Simulation summary

According to RPBE//r²SCAN+rVV10, the reaction Fe* + 2 Cl* + CO(g) → Fe vacancy + FeCl2(CO)(g) at a top Fe atom (originally bonded to 5 Cl) on FeCl2(10-14) surface (1.50 nm² cell) (remark: not checked against measurements; includes a rearrangement of the surface; its electronic state is in doubt; the vacancy's form may be peculiar to r2SCAN+rVV10) has an overall energy of reaction per atom etched of -0.53 eV.